{"formula": "bcc W Σ5 (310)[001] symmetrical tilt grain boundary containing Cu", "case": "number of solute atoms per unit GB area = 1.26 nm⁻²", "xc": "RPBE", "remark": "the same calculation in r2SCAN missed its lab check", "segregation energy at the most stable site, relative to the most stable site in bulk W (negative = bound) [eV]": -0.65}